| Formula | Space group | Theory | Theoretical Eg [eV] |
|---|---|---|---|
| orthorhombic titanium(III) phosphate | Pnma | DFT-HSE06 | 3.05 |
| triclinic ordered Ge0.4375Si0.5625 | P1 | DFT-HSE06 | 1.05 |
| tetragonal AuNa3O2 | P4_2/mnm | DFT-HSE06 | 3.00 |
| rhombohedral CaCs4Br6 | R-3c | r2SCAN+rVV10 | 4.89 |
| monoclinic CH4MoN2O4 | P2/c | DFT-HSE06 | 4.24 |
| monoclinic K2PuO6 | C2/m | DFT-HSE06 | 2.56 |
| MgZrIrPt | I-4m2 | DFT-r2SCAN | 0.00 |
| Ag5PTe6 | C2/m | DFT-HSE06 | 0.00 |